Calculated properties

| compound | space group | case | functional | remark | result |
|---|---|---|---|---|---|
| (101)-oriented α-cristobalite SiO2 with a single-silanol surface concentration of 4.9 × 10¹⁴ cm⁻² | - | O atom (in Cl2HO3Si; bonded to H and O; accepting an H bond from O, donating an H bond to O) of the adsorbed product of the step O-SiHCl2* + O3 → O-SiCl2(OOOH)* (earlier: SiHCl3 binds at O-H and loses Cl as HCl), surface coverage 0.61 nm⁻² | r2SCAN on r2SCAN+rVV10 geometries | the product may have lower forms; less sure, as electrons probably drifted into a level that the hole pulls down | final-state partial charge on O from Bader analysis, including the charge of the core hole -0.37 e; Bader electron gain ΔN of the adsorbate in response to core ionization (overestimates the transferred charge) 0.10 |
| β-gallium oxide | - | Be_Ga-S_O pair, net charge -1, Ga and O sites with Ga–O bond lengths of 1.84–1.87 Å (×4) and 1.84–1.94 Å (×3) respectively | r²SCAN | - | ⟨q_Bader⟩ over 3 O atoms at 2.1 Å from the defect centre -1.41 e; ⟨q_Bader⟩ over 2 Ga atoms at 2.9 Å from the defect centre 1.87 e; ⟨q_Bader⟩ over 2 Ga atoms at 3.0 Å from the defect centre 1.91 e; ⟨q_Bader⟩ over 2 O atoms at 3.0 Å from the defect centre -1.29 e; ⟨q_Bader⟩ over 2 Ga atoms at 3.7 Å from the defect centre 1.91 e; Bader atomic charge at a single Ga site (distance to defect centre: 3.8 Å) 1.99 e |
| Ir(111), with a quarter layer of O in fcc hollows (2×2) | - | O atom (in C4CrO4; bonded to C, and to Ir of the surface) of reacted Cr(CO)6 (split into C4CrO4 (on Ir), CO2 (with O from the slab, with no bond to the surface) and CO (on Ir)), coverage 0.98 per nm² | r2SCAN on r2SCAN+rVV10 geometries | other products may be lower | atoms-in-molecules (AIM) charge on O in the ground state -1.13 e; final-state partial charge on O from Bader analysis, including the charge of the core hole -0.74 e; Bader electron gain ΔN of the adsorbate in response to core ionization (overestimates the transferred charge) 0.81 |
| NH2- and NH-covered beta-phase Si3N4(0001) (6.0 and 6.0 per nm², respectively) | - | O atom (in a molecule with no bond to the surface; bonded to C and Hf) of intact adsorbed Hf(MeCp)2Me(OMe), surface coverage 0.67 nm⁻² | r2SCAN on r2SCAN+rVV10 geometries | - | atoms-in-molecules (AIM) charge on O in the ground state -1.22 e; final-state partial charge on O from Bader analysis, including the charge of the core hole -0.71 e; Bader electron gain ΔN of the adsorbate in response to core ionization (overestimates the transferred charge) 0.05 |
| single O atom inserted into amorphous Ni55W45 | - | one amorphous cell, energetically most favourable site, W 2.02 Å, W 2.07 Å, W 2.09 Å, W 2.12 Å, W 2.20 Å nearby | r²SCAN | a learned potential made the glass | Bader charge on O -1.28 e; approx. partial volume V_O 6.5 Å3; displacement of the most displaced host atom (W) 0.49 Å |
| periclase (magnesium oxide) | - | Na_Mg-Vac_O pair, charge -1, atom: O with 5 Mg at 2.01 to 2.09 Å and 1 Na at 2.24 Å, 2.2 Å from the defect | r²SCAN | leaves out electrons in basins with no nucleus | QTAIM atomic charge of O in the ground state -1.66 e; O Bader charge variation ΔQ with respect to the perfect lattice 0.01 e |
| hydroxylated bixbyite In2O3(111), with 3.4 bridging OH per nm² | - | surface O atom (bonded to 2 H and In; donating 2 H bonds to O; 0.9 Å above the adsorbate-free surface's top heavy atom) beside reacted HCOOH (split into CHO2 (on In) and H (on O)), coverage 0.56 per nm² | r2SCAN on r2SCAN+rVV10 geometries | other products may be lower | atoms-in-molecules (AIM) charge on O in the ground state -1.32 e; final-state partial charge on O from Bader analysis, including the charge of the core hole -1.04 e |
| hydroxyl-terminated α-Al2O3(0001) at a bridging OH coverage of 15.3 nm⁻² | - | surface O atom (bonded to 2 Al; accepting an H bond from F, accepting an H bond from O; level with the adsorbate-free surface's top heavy atom) beside reacted atomic F (turned into HF (with H from the slab, with no bond to the surface)), surface coverage 0.73 nm⁻² | r2SCAN on r2SCAN+rVV10 geometries | other products may be lower | atoms-in-molecules (AIM) charge on O in the ground state -0.98 e; m_spin at the O site (ground state) 0.65 μB |
| bare GaN(10-10) | - | O atom (bonded to H and O, and to Ga of the surface) of intact adsorbed H2O2, coverage 1.01 per nm² | r2SCAN on r2SCAN+rVV10 geometries | at best metastable, as a reacted form is lower | atoms-in-molecules (AIM) charge on O in the ground state -0.74 e |
| α-SnO | P4/nmm | F on O's site next to K on Sn's site, charge 0, atom: O with 3 Sn at 2.13 to 2.15 Å and 1 K at 2.59 Å, 2.6 Å from the defect | r²SCAN | - | QTAIM atomic charge of O in the ground state -1.31 e; O Bader charge variation ΔQ with respect to the perfect lattice 0.01 e |
| aminated (001) surface of monoclinic HfO2 with 3.8 bridging NH2 and 3.8 bridging OH groups per nm² | - | O atom (bonded to H and C; donating an H bond to O) of intact adsorbed HCOOH, surface coverage 0.95 nm⁻² | r2SCAN on r2SCAN+rVV10 geometries | the surface is metastable, as it has a lower form; at best metastable, as a reacted form is lower | atoms-in-molecules (AIM) charge on O in the ground state -1.23 e; final-state partial charge on O from Bader analysis, including the charge of the core hole -0.72 e; Bader electron gain ΔN of the adsorbate in response to core ionization (overestimates the transferred charge) 0.20 |
| pristine aluminum (111) substrate | - | O atom (in CO; bonded to C; one of 2 alike) of the adsorbed product of the step W(CO)5* → W(CO)4* + CO* (earlier: W(CO)6 dissociates at its bond to CO), surface coverage 0.91 nm⁻² | r2SCAN on r2SCAN+rVV10 geometries | the product may have lower forms | atoms-in-molecules (AIM) charge on O in the ground state -1.11 e; final-state partial charge on O from Bader analysis, including the charge of the core hole -0.73 e; Bader electron gain ΔN of the adsorbate in response to core ionization (overestimates the transferred charge) 1.14; range of initial-state O 1s core-level shifts among like atoms (max − min) 0.13 eV |
| bare hexagonal La2O3(0001) | - | O atom (in C5H7O2; bonded to C, and to 2 La of the surface) of reacted acetylacetone (enol) (split into C5H7O2 (on La) and H (on O)), coverage 0.83 per nm² | r2SCAN on r2SCAN+rVV10 geometries | other products may be lower; a little less sure, as it converged slowly | final-state partial charge on O from Bader analysis, including the charge of the core hole -0.76 e; Bader electron gain ΔN of the adsorbate in response to core ionization (overestimates the transferred charge) 0.16 |
| HZO | Pc, no. 7 | Al_Hf-Ti_Hf pair, defect with net charge -1 in the polar orthorhombic polymorph, (001) planes occupied alternately by hafnium and zirconium | r²SCAN | - | Bader atomic charge at a single O site (distance to defect centre: 1.0 Å) -1.39 e; Bader atomic charge at a single O site (distance to defect centre: 1.6 Å) -1.21 e; Bader charge of one O atom 2.4 Å from the defect center (lower value of the 2 types at that distance) -1.42 e; Bader charge on a single O atom at 2.4 Å from the defect centre, the higher of 2 distinct values there -1.28 e; Bader charge of one O atom 2.8 Å from the defect center (lower value of the 2 types at that distance) -1.44 e; Bader charge on a single O atom at 2.8 Å from the defect centre, the higher of 2 distinct values there -1.37 e |
| rhombohedral lanthanum aluminate | R-3c, no. 167 | Si_Al-Sr_La pair, q = 0 | r²SCAN | - | Bader atomic charge at a single O site (distance to defect centre: 3.3 Å) -1.56 e; Bader atomic charge at a single O site (distance to defect centre: 4.0 Å) -1.57 e; Bader atomic charge at a single O site (distance to defect centre: 4.2 Å) -1.56 e |
| dimerized Si(100) (2×1) fully covered by OH/H pairs, one per dimer, with the OH groups in line along one side of the row | - | O atom (in a molecule with no bond to the surface; bonded to H and C; donating an H bond to O) of intact adsorbed CF3COOH, surface coverage 0.85 nm⁻² | r2SCAN on r2SCAN+rVV10 geometries | the surface is metastable, as it has a lower form; at best metastable, as a reacted form is lower; less sure, as electrons probably drifted into a level that the hole pulls down | final-state partial charge on O from Bader analysis, including the charge of the core hole -0.72 e; Bader electron gain ΔN of the adsorbate in response to core ionization (overestimates the transferred charge) 0.18 |